Formula, Symmetry, Case, experiment, Method, Remark, Result
Ca8Sn, I4/mmm, -, -, r2SCAN, -, bulk modulus 22 GPa
MoB2O6, Pbcm, -, -, r2SCAN+U+rVV10, -, magnetic moment 0.00 μB per atom
I-Cu2WS4, -, -, -, r2SCAN, -, density 4.68 g/cm³; energy above competing phases 7 meV/atom; cohesive energy 4.49 eV/atom
Sc3Hf6Co8, P4/m, -, -, r2SCAN, -, density 10.12 g/cm³; energy above competing phases 51 meV/atom; cohesive energy 5.51 eV/atom; states at Fermi level 0.44 per eV per atom
BiCmV6O18, P1, -, -, r2SCAN, -, density 4.35 g/cm³; energy above competing phases 47 meV/atom; cohesive energy 5.79 eV/atom
CsSc10Te12, P-3, -, -, r2SCAN, -, density 5.36 g/cm³; energy above competing phases 5 meV/atom; cohesive energy 4.37 eV/atom; states at Fermi level 0.49 per eV per atom
LiVO3, P2_1/c, -, "LiVO3 (monoclinic, C2/c): density 3.0005 g/cm³", r2SCAN+U, -, density 2.98 g/cm³; energy above competing phases -3 meV/atom
Cu27Se16, Pm, (101) surface plane, -, r2SCAN, -, surface energy 0.26 J/m²
Lu2CuO4, I4/mmm, -, -, r2SCAN+U, -, density 9.65 g/cm³; energy above competing phases 84 meV/atom
Sc2Ru4SnTe, P4/mmm, (111) surface plane, -, r2SCAN, -, surface energy 2.02 J/m²
U2GeSe, C2/c, (11-1) surface plane, -, r2SCAN+D4, -, work function 3.12 eV
NaCl-type MnN, -, -, -, r2SCAN, 100% if the elements aren't told apart, share of the equilibrium shape on its main form of face 67 %
Nb2RuPt, P4/mmm, -, -, r2SCAN, -, volume 15.9 Å³ per atom
CoAl3, P6_3/mmc, "(21-30) surface plane, no spin", -, r2SCAN, -, surface energy 1.55 J/m²
Ta2AlB6, P6/mmm, -, -, r2SCAN, -, density 9.44 g/cm³; energy above competing phases 110 meV/atom; cohesive energy 6.73 eV/atom; states at Fermi level 0.22 per eV per atom
LiAl2SbTe2, Cmc21, -, -, r2SCAN+rVV10, -, bulk modulus 38 GPa